With MACE-MPA-0 (machine-learned potential), we obtain for Cu4AgNi (#8) a V/N of 12.8 Å^3/atom.
Calculations on neutral Al_P (site 7 of 8) in ordered In0.375Al0.625P (#8) (supercell size: 32 atoms) with r2SCAN meta-GGA (remark: doubtful) yield a computed largest spacing between adjacent energy levels near the Fermi level of 0.592 eV.
With r2SCAN meta-GGA, we obtain for the ordered Mg0.6Zn0.4O(100) surface (#12) (12.9 Å thin film) a mean nearest-neighbour distance of 2.001 Å, a slab thickness between the outermost nuclei of 11.81 Å and a minimum distance between any two atoms of 1.876 Å.
Calculations on As substituting for S in rock-salt MgS (Fm-3m) (1 in 16) with DFT (PBE) yield a computed largest spacing between adjacent energy levels near the Fermi level of 2.128 eV and a computed energy of the lowest unoccupied state relative to the highest occupied state of 0.000 eV.
With r2SCAN meta-GGA, we obtain for TiGeSi (#43) a N(E) within ~0.4 eV of E_F of 0.345 states/eV per atom.
With DFT (PBE), we obtain for the NbTa2Ge6(001) surface (#21) (13.6 Å thin film) a N(E) within ~0.2 eV of E_F of 0.647 states/eV per atom.
Calculations on Mo_Ta in Ta (#229) (12.5% Mo substitution) with DFT (PBEsol) yield a N(E) within ~0.4 eV of E_F of 1.178 states/eV per atom.
With r2SCAN meta-GGA, we obtain for Al_Y (site 3 of 3) in Sc4Y3N7 (#160) (1-in-9 replacement) a computed largest spacing between adjacent energy levels near the Fermi level of 0.446 eV and a computed energy of the lowest unoccupied state relative to the highest occupied state of 0.446 eV.
Calculations on a free-standing 2D crystal of ordered W0.5Mo0.5Te2 (#8) (thickness of 2 layers) with PET-OMat-S+D3(BJ) (machine-learned potential) yield a cleaving energy of 0.59 J/m^2.
With SCAN, we obtain for Cl_O (next to 1 Ge and 2 Sn) in ordered Sn0.5Ge0.5O2 (#13) (1-in-16 replacement) (remark: doubtful: it includes the strain energy of another functional's geometry) a substitutional energy of 5.05 eV.
Calculations on the (11-20) surface of HfZrN2 (P-6m2) (9.4 Å film) with DFT (PBE) (remark: doubtful: it includes the strain energy of another functional's geometry) yield a specific surface energy of 2.58 J/m^2.
Calculations on a (110) film of NiFe (about 10 Å thick, with Mn for the outermost Fe) with DFT (PBE) yield a computed electronic band gap of 0.00 eV.